Calculated properties

When aqueous [Ga(C7H6N2)(OH)(H2O)4]²⁺ (octahedral, singlet, ligand bound by 1 ring N, protonated at ring N; ligand, in any protonation state: benzimidazole) is calculated with B3LYP-D4/C-PCM with 12 explicit outer waters, the mean Ga–N_ring bond distance is 2.031 angstrom, the average Ga–OH bond length is 1.911 angstrom, the Ga–water bond distance (avg.) is 2.046 angstrom, the total number of HBs donated to the outer solvating waters is 8 and the total number of HBs accepted from the outer solvating waters is 3.